First-principles data

Within r²SCAN+rVV10, a free-standing (110) film of 16 cation layers cut from polar orthorhombic (Pca21) ZrO2 (polar axis c, bare) (remark: not checked against measurements) is found to have a layer-resolved ECoN averaged over both slab faces, cation layer 1 from the surface of 5.2, a layer-resolved ECoN averaged over both slab faces, cation layer 2 from the surface of 6.6, a layer-resolved ECoN averaged over both slab faces, cation layer 3 from the surface of 6.8, a layer-resolved ECoN averaged over both slab faces, cation layer 4 from the surface of 6.8, a layer-resolved ECoN averaged over both slab faces, cation layer 5 from the surface of 6.8 and a layer-resolved ECoN averaged over both slab faces, cation layer 6 from the surface of 6.8.
Within r²SCAN+rVV10, a free-standing (010) film of 6 cation layers cut from polar orthorhombic (Pca21) HfO2 (polar axis c, with 2 HF taken up on each face per 26 Å² cell) (remark: not checked against measurements) is found to have a layer-resolved ECoN averaged over both slab faces, cation layer 1 from the surface of 6.6, a layer-resolved ECoN averaged over both slab faces, cation layer 2 from the surface of 6.8 and a layer-resolved ECoN averaged over both slab faces, cation layer 3 from the surface of 6.8.